Within transition-state theory on HSE06-D3(BJ)//r2SCAN+rVV10, tricarbonyl(2,3-dimethylbutadiene)ruthenium adsorbed on hydroxylated m-HfO2(-111) (2.3 terminal OH/nm², 2.3 bridging OH/nm²) (in-plane cell area 1.31 nm²) (remark: not checked against measurements) is found to have an E_a(molecular desorption, 250 °C) in the Arrhenius rate law of 1.01 eV, a log10 of the molecular desorption rate constant in s⁻¹ at 150 °C of 6.8, a log10 of the molecular desorption rate constant in s⁻¹ at 250 °C of 9.2, a log10 of the molecular desorption rate constant in s⁻¹ at 350 °C of 10.7 and a log10 of the molecular desorption rate constant in s⁻¹ at 450 °C of 11.8.